compound; case; theory; remark; electron energy at the ionization cross section maximum [eV]
gaseous B(GeH3)Cl2; name: dichloro(germyl)borane; binary-encounter-Bethe (BEB) theory on G0W0 levels//ωB97X-D3(BJ); not checked against measurements; 65
gaseous GaF3(NCMe); name: (acetonitrile)trifluorogallium; binary-encounter-Bethe (BEB) theory on G0W0 levels//ωB97X-D3(BJ); not checked against measurements; 102
gaseous AsOCl2; name: dichlorooxoarsenic; binary-encounter-Bethe (BEB) theory on G0W0 levels//ωB97X-D3(BJ); not checked against measurements; 74
gaseous GeCl(OH)2; name: chlorodihydroxogermanium; binary-encounter-Bethe (BEB) theory on G0W0 levels//ωB97X-D3(BJ); not checked against measurements; 78
gaseous Si(vinyl)Cl2; name: dichloro(vinyl)silicon; binary-encounter-Bethe (BEB) theory on G0W0 levels//ωB97X-D3(BJ); not checked against measurements; 67
gaseous PH2(NiPr2); name: (diisopropylamino)phosphine; binary-encounter-Bethe (BEB) theory on G0W0 levels//ωB97X-D3(BJ); not checked against measurements; 70
gaseous GaF3(C2H4); name: (ethylene)trifluorogallium; binary-encounter-Bethe (BEB) theory on G0W0 levels//ωB97X-D3(BJ); not checked against measurements; 102
gaseous (SiMeCl2)2; name: 1,1,2,2-tetrachloro-1,2-dimethyldisilane; binary-encounter-Bethe (BEB) theory on G0W0 levels//ωB97X-D3(BJ); not checked against measurements; 68
gaseous dmamp; name: 1-dimethylamino-2-methyl-2-propoxyl radical; binary-encounter-Bethe (BEB) theory on G0W0 levels//ωB97X-D3(BJ); not checked against measurements; 76
gaseous ZnCl(hfac); name: chloro(hexafluoroacetylacetonato)zinc; binary-encounter-Bethe (BEB) theory on G0W0 levels//ωB97X-D3(BJ); not checked against measurements; 106
gaseous GeCl4; name: germanium tetrachloride; binary-encounter-Bethe (BEB) theory on G0W0 levels//ωB97X-D3(BJ); not checked against measurements; 68
gaseous GaH(OH); name: hydrido(hydroxo)gallium; binary-encounter-Bethe (BEB) theory on G0W0 levels//ωB97X-D3(BJ); not checked against measurements; 82
gaseous AsOCl3; name: trichlorooxoarsenic; binary-encounter-Bethe (BEB) theory on G0W0 levels//ωB97X-D3(BJ); not checked against measurements; 74
gaseous HCS; name: thioformyl radical; binary-encounter-Bethe (BEB) theory on G0W0 levels//ωB97X-D3(BJ); not checked against measurements; 66
gaseous P(SiH3)3; name: tris(silyl)phosphine; binary-encounter-Bethe (BEB) theory on G0W0 levels//ωB97X-D3(BJ); not checked against measurements; 58
gaseous InMeEt; name: ethyl(methyl)indium; binary-encounter-Bethe (BEB) theory on G0W0 levels//ωB97X-D3(BJ); not checked against measurements; 70